Calculated properties

crystal; symmetry; theory; DOS within ~0.2 eV of E_F [states/eV per atom]
HfSe; P6̄m2, #187; HSE06; 0.066